Simulation summary

formula, space group, system, method, remark, result
"β-Si3N4(0001) (NH2: 6.0 nm⁻², NH: 6.0 nm⁻²)", -, "band of the C-H stretch of CH2 bonded to two C (the lower in wavenumber of 2 such; one mode per cell) at the reacting site after the step Ru(chd)(CO)3 → Ru(chd)(CO)2* + CO (chd = 1,3-cyclohexadiene), cell covering 1.5 square nanometres", PBEsol, not checked against measurements; the product may have lower forms, "integrated IR absorption intensity per cell, polarised along the surface normal 0.3 km/mol"
Si-doped wurtzite Zn0.67Mg0.33O with Si on 4.17% of cation sites and charge-compensating vacancies on 4.17% of cation sites, -, "unstressed, one Zn28Mg16Si2O48 SQS, uniform polarity inversion across the flat-layer hexagonal state", r2SCAN+rVV10, -, mean anion displacement relative to the cations 1.148 Å; average effective charge carried by an anion during switching -2.02 e
"the transition state in the aqueous oxidation of the Si-H bond of SiH-H on an edge of a ten-atom cage cut from silicon and capped with H, as on a (100) face (a cluster model of silicon) by H2SO5", -, "3 further explicit waters, etchant at 1 mol/L, its parts already together, one-step oxidation; at this point: Si-O forms, H-O forms, Si-H breaks, O-O breaks and H transfer", ωB97M-V/SMD//B3LYP-D4, "probably too high, as this functional overestimates saddles with a long O-O bond", Si–H(leaving group) Wiberg bond index 0.65; q_IAO(central Si) 0.27 e; partial charge on the leaving hydrogen from intrinsic atomic orbital analysis -0.01 e; Wiberg bond order of the Si–O bond being formed 0.11
zirconium in place of an copper atom in amorphous Cu50Zr50, -, averaged over the different sites, RPBE on r2SCAN geometries, not checked against measurements; a learned potential made the glass, E_sub (vs. bulk Zr and bulk Cu) 1.15 eV
h-boron nitride, No. 194, "B–Be defect pair (B_{N}–Be_{B}), using measured cell parameters, net charge +3", r²SCAN, -, "Bader effective charge of an individual B atom at a distance of 1.2 Å from the defect center 2.16 e; average partial charge from Bader analysis of 2 nitrogen atoms 1.6 Å away from the defect center -2.33 e; average partial charge from Bader analysis of 2 boron atoms 2.2 Å away from the defect center 1.52 e; Bader effective charge of an individual N atom at a distance of 2.6 Å from the defect center -2.25 e; net Bader charge of one nitrogen atom located 2.7 Å from the center of the defect, for the lower-valued of 2 kinds of site there -2.32 e; mean net Bader charge of 2 nitrogen atoms located 2.7 Å from the center of the defect (algebraically higher of 2 site types there) -2.21 e"
CH3NC on Al/Ru-terminated RuAl(110), -, -, optB88-vdW//rev-vdW-DF2, the same calculation in rev-vdW-DF2 missed its lab check, "reaction energy to form it from the gases CH4, NH3 and H2 1.89 eV"
cubic Y2O3, Ia-3, "N on O's site next to a vacancy of Y, charge -1, spin 1/2, on the Y site with 6 O at a mean 2.28 Å, about C1 symmetry, nucleus: Y with 5 O at 2.14 to 2.29 Å, 3.48 Å from the atom with the most spin", PBEsol on HSE06 geometries, this charge is never the stable one, Voronoi atomic spin population ρ 0.007 electrons
bare TiN(100), -, "ordered monolayer of the phosphonic acid C11H23O3P (R-PO(OH)2 → RPO3H* + ½ H2, R = undec-10-enyl), 3.74 molecules per nm², 1 per cell", BEEF-vdW on rev-vdW-DF2 geometries, this kind of calculation missed its lab check; such changes were mostly too negative, work function shift ΔΦ on coating 0.79 eV
4H-SiC, P63mc, "C on Si's site next to P on Si's site, 4H polytype, charge -1, on the Si site with 4 C at 1.88 to 1.89 Å, atom: C with 1 P at 1.70 Å and 2 Si at 1.81 to 1.82 Å, 1.7 Å from the defect", r²SCAN, -, ground-state Bader charge of C -2.46 e; Δq_Bader(C) relative to the pristine bulk 0.27 e
bare Cu(100), -, "ordered monolayer of the carboxylic acid C12H25NO2 (R-COOH → RCOO* + ½ H2, R = 11-aminoundecyl), 4.51 molecules per nm², 2 per cell", BEEF-vdW on rev-vdW-DF2 geometries, this kind of calculation missed its lab check; such changes were mostly too negative, work function shift ΔΦ on coating -1.35 eV
prereaction complex for gas-phase formation of Hf(NH2)2Cl2 and HCl from Hf(NH2)Cl3 and NH3 by protonolysis, -, spin-zero state, PBE0-D3(BJ)//ωB97X-D3(BJ), not checked against measurements, enthalpy at 298 K with respect to the infinitely separated reactants -88.4 kJ/mol
Ru(0001) with a quarter monolayer of atomic oxygen adsorbed at hcp hollows in a (2×2) arrangement, -, "Br atom (bonded to Ti) of intact adsorbed TiBr4, adsorbed at a surface density of 0.99 × 10¹⁴ per cm²", RPBE ΔSCF on r2SCAN+rVV10 geometries, "not checked against measurements; partly dissociated, with a bond stretched by over 18%; at best metastable, as a reacted form is lower; a bond of the surface opens", Br 3d5/2 binding energy shift relative to Br bonded to Ti in gas-phase TiBr4 (work function of the adsorbate-free surface added) -2.53 eV
a shorted capacitor of polar (Pca21) Hf0.5Zr0.5O2 (001) between RuAl(110) electrodes, -, "8 cation planes thick, ordered alloy, CsCl-type RuAl strained to fit the film, abrupt single-domain model, polarization counted from cubic fluorite, with 1/2 O added for each outermost cation at its top interface", spin-polarized r2SCAN+rVV10 on geometries relaxed without spin, not checked against measurements, Eup − E_down per unit area -0.24 J/m^2
the reaction Ti(CH3)2Cp2* + H* → Ti(CH3)Cp2* + CH4* on Si/Ti-terminated Ti5Si3(0001), -, -, rev-vdW-DF2, "this method puts whole depositions too far uphill; the program warned about an electronic state; an adsorbate's ring lies on the surface, and has nearly left its metal", reaction energy at infinite separation of the adsorbed species -1.28 eV
Si(100)-(2×1):Br with one Br per dimer atom, -, "etch step (*Si)SiBr3 + Cl2(g) → *SiCl + SiBr3Cl(g) (Cl2 breaking the last Si-Si back bond; once the site has reacted with 2 Br2), computational cell spanning 1.18 nm² in the surface plane", HSE06-D3(BJ)//r2SCAN+rVV10, not checked against measurements; includes the strain of a crowded layer; may include the relief of strain in an etched pit, overall reaction energy (isolated reactants to isolated products) -4.80 eV
gaseous MoCl(OMe), -, name: chloro(methoxo)molybdenum, G0W0@ωB97X-D3(BJ)//ωB97X-D3(BJ), not checked against measurements, "IE of occupied level 1, numbered from the top with degenerate levels merged 8.0 eV; IE of occupied level 2, numbered from the top with degenerate levels merged 8.4 eV; IE of occupied level 3, numbered from the top with degenerate levels merged 9.3 eV; IE of occupied level 4, numbered from the top with degenerate levels merged 11.0 eV; IE of occupied level 5, numbered from the top with degenerate levels merged 11.2 eV; IE of occupied level 6, numbered from the top with degenerate levels merged 11.3 eV"